Calculated properties

zinc-blende CdTe in F-43m, +3% biaxial strain in the (111) plane
functional: PET-MAD-S 1.6+D3(BJ) (machine-learned potential)
strain energy per atom: 12.37 meV/atom
avg. in-plane stress (+ = tension): 1.938 GPa